DFT results

zinc-blende InP in F-43m, Au incorporated on the In sublattice (AuIn), +1 charge state, S = 3/2, nearly tetrahedral (Td) symmetry by r2SCAN on HSE06 geometries (remark: the ground state is unsure) → summed spin population Σρ(Au) 0.44 electrons, summed spin population Σρ(In) 0.21 electrons, summed spin population Σρ(P) 2.35 electrons